Calculated properties

crystal & symmetry & functional & result \\
\hline
BaPt2Al2 & P4/nmm & r2SCAN+SOC & heat of formation -0.9 eV/atom \\
Ru$_{2}$CoNiGe$_{4}$ & #8 & vdW-DF-cx & electronic density of states near the Fermi level (within about 0.2 eV) 0.490 states/eV per atom \\